DFT results

C point defect in the GaN host; VASP (PBE+U); level above the valence edge 0.8810 eV; barrier to hole capture 0.205 eV; log10 of the hole capture coefficient -6.81 cm³/s; DLTS peak temperature 402 K
strontium in Ga17In19N36 of thickness 5 nm; VASP (PBE+U); level above the valence edge 0.7611 eV; barrier to electron capture 0.0756 eV; log10 of the SRH lifetime -9.19 s